First-principles data

crystal & system & method & remark & lower limit of the base-10 logarithm of the rate of uptake on TiN(100) relative to that on SiO₂ at 150 °C & lower limit of the base-10 logarithm of the rate of uptake on TiN(100) relative to that on SiO₂ at 250 °C & lower limit of the base-10 logarithm of the rate of uptake on TiN(100) relative to that on SiO₂ at 350 °C & upper estimate of the log10 relative uptake rate, TiN (100) versus SiO₂, at 150 °C & upper estimate of the log10 relative uptake rate, TiN (100) versus SiO₂, at 250 °C & upper estimate of the log10 relative uptake rate, TiN (100) versus SiO₂, at 350 °C \\
\hline
clean TiN(100) versus amorphous SiO₂ with a surface OH density of 4.1 per nm² & initial uptake of Mo(C6H6)2 after the inhibitor acetylacetone (enol) (100 Pa; a layer with a one-molecule gap in each cell wherever it stays), precursor supplied at 10 Pa & transition-state theory on optB88-vdW//r2SCAN+rVV10 (no better than guessing on published processes) & r2SCAN+rVV10 missed its lab check on sticking probabilities; first steps on ideal surfaces, not a film's selectivity; one patch of a glass that a learned potential made; the limits are for a further step that takes 1 s or no time; the slab has a lower form; this approach missed its lab check on selectivity; uptake on SiO2 may be too low; uptake on TiN(100) is rough & -16.5 & -13.6 & -11.4 & -13.2 & -7.9 & -4.3 \\